Compound & Symmetry & Case & Theory & Remark & Result \\
\hline
tetragonal Ba$_3$GeSe$_4$ & P4/mmm & - & PET-OMAD-S (machine-learned potential) & - & Voigt–Reuss–Hill shear modulus 21.21 GPa; VRH-averaged elastic modulus E 54.37 GPa; c$_{11}$ 68.91 GPa; c$_{12}$ 42.93 GPa; c$_{13}$ 13.64 GPa; c$_{33}$ 95.90 GPa \\
tetragonal HfZrGe$_2$O$_8$ & I-4 & at 5 GPa & PBE0@PBE & - & calculated band-gap energy 6.7 eV \\
trigonal Pb$_3$SnTi$_2$O$_9$ & P-3m1 & - & SevenNet-l3i5 (machine-learned potential) & without LO-TO splitting & highest phonon wavenumber at q = 0 (without LO–TO splitting) 769 cm⁻¹ \\
rhombohedral BiFeO3 & R3c & - & PBE & - & calculated lowest direct bandgap 1.036 eV \\
InGa2Sb3 & Imm2 & - & LDA & - & volume 30 A^3/atom \\
monoclinic MoCrB$_8$ & C2/m & - & PBEsol & - & density of states within about 0.2 eV of the Fermi energy 0.105 states/eV per atom \\
trigonal GeSiC$_2$ & P3m1 & - & PBEsol & - & ρ$_{calc}$ 4.622 g/cm3; mean nearest-neighbor separation 1.918 Å; unit cell dimension a 3.160 Å; length of lattice vector c 10.36 Å; Ge-site bond length averaged over the 4 nearest neighbours 1.961 Å \\
MnFeNi2 & Imm2 & - & PBEsol & - & unit cell dimension a 3.486 Å; lattice parameter b 3.487 Å; length of lattice vector c 6.995 Å; ρ$_{calc}$ 8.911 g/cm3; mean nearest-neighbor separation 2.450 Å; min. Mn–1NN distance 2.443 Å \\
orthorhombic Hf$_3$Si$_3$N$_8$ & Imm2 & - & HSE06@PBE & - & calculated band-gap energy 2.7 eV \\
trigonal Mg$_2$ZnO$_3$ & P-3m1 & +2% uniaxial strain along [0001], other dimensions held & r2SCAN & - & calculated band-gap energy 3.5 eV \\
monoclinic RbLiH$_2$O$_2$ & Pm & - & PBEsol & - & unit cell dimension a 4.494 Å; lattice parameter b 3.602 Å; length of lattice vector c 5.219 Å; ρ$_{calc}$ 2.550 g/cm3; mean nearest-neighbor separation 1.405 Å; lattice angle β of the conventional cell 102.9 ° \\
trigonal In$_2$GaP$_2$As & P3m1 & - & r2SCAN & - & E$_{form}$ -0.4 eV per atom \\
orthorhombic In$_3$P$_2$As & Imm2 & - & r2SCAN & - & calculated lowest direct bandgap 0.746 eV \\
rhombohedral Li$_2$NbBiO$_6$ & R3 & - & MACE-MPA-0 (machine-learned potential) & - & incompressibility 75 GPa \\
Mn$_2$SeTe & - & 2D sheet & HSEsol & - & magnetic moment 1.4 Bohr magnetons per atom \\
cubic MgW$_2$ & Fd-3m & - & PET-OMAD-S (machine-learned potential) & - & incompressibility 177 GPa \\